Simulation summary

1. Li4Au2CdAl (space group P-4m2, #115): DFT-r2SCAN absorption cross section per particle volume (C_abs/V) for a small sphere immersed in water, 400 to 700 nm 40 μm²/μm³, absorption cross section per particle volume (C_abs/V) for a small sphere immersed in water, 700 to 1350 nm 1.7 μm²/μm³
2. Zr6In2ON (space group I4/mmm, #139): DFT-r2SCAN absorption cross section per particle volume (C_abs/V) for a small sphere immersed in water, 400 to 700 nm 12 μm²/μm³, absorption cross section per particle volume (C_abs/V) for a small sphere immersed in water, 700 to 1350 nm 6.8 μm²/μm³